InS (space group No. 139), Ni_i defect by the study of a defect (r2SCAN, against HSE06's band edges) → E_form (mid-gap Fermi level, growth conditions favoring the defect) 0.91 eV, ΔEf of the interstitial (EF at mid-gap, μ of the pure element) 0.54 eV
Ca2FeTeO6 (space group P21/c) by r2SCAN+U → free energy of adsorption ΔG_ads of OH 0.99 eV, oxygen evolution overpotential η 0.89 V, ΔG(OH* → O*) 2.12 eV, distance of the descriptor ΔG(*O) − ΔG(*OH) from 1.6 eV 0.52 eV